[GW (G0W0@PBE)] tetragonal hafnium oxide, +1% biaxial strain in the (001) plane: calculated E_gap = 5.91 eV; vs measured: unstrained HfO2 (phase not stated): band gap 5.5 eV
[revPBE] GeHfO4 (space group Cmmm): calculated E_gap = 1.55 eV
[GLLB-SC] gallium aluminum nitride GaAl7N8 (space group P3m1), at 3 GPa: calculated E_gap = 5.44 eV
[LAK] Au-Ga compound Au2Ga (space group I4/mmm): calculated E_gap = 0.00 eV
[DFT (r2SCAN)] Pd-Au-Sn compound PdAuSn8 (space group C222), -0.75% biaxial strain in the (001) plane: calculated E_gap = 0.00 eV
[DFT-LDA] Al2NP (space group R3m), +3% biaxial strain in the (0001) plane, other dimensions held: calculated E_gap = 0.00 eV
[HSE06@PBE] tungsten molybdenum oxide W2MoO9 (space group Cmmm), at 7.5 GPa: calculated E_gap = 1.87 eV
[HSE03] Ge2PBr, two-dimensional (2D) nanosheet, +2% biaxial strain in its plane: calculated E_gap = 1.43 eV
[LAK] zirconium titanium oxide ZrTi3O8 (space group P1): calculated E_gap = 2.83 eV
[PBE0@PBE] tin platinum sulfide SnPtS4 (space group C2/m), -1% biaxial strain in the (100) plane: calculated E_gap = 1.99 eV
[DFT (PBEsol)] HfZrO4 (space group P21), -3.6% biaxial strain in the (001) plane, other dimensions held: calculated E_gap = 3.83 eV
[PBE0] Mg5S4Se (space group I-4m2): calculated E_gap = 4.69 eV
[DFT (r2SCAN)] NaCl-type lanthanum arsenide: calculated E_gap = 0.00 eV
[HSE06@PBE] K4CdP2 (space group R-3m): calculated E_gap = 1.40 eV
[r2SCAN+rVV10] zirconium tin oxide ZrSnO4 (space group P-3m1): calculated E_gap = 2.74 eV
[DFT (PBEsol)] cadmium ruthenium phosphide CdRuP2 (space group R3m), on the lattice of ZnRuP2: calculated E_gap = 0.00 eV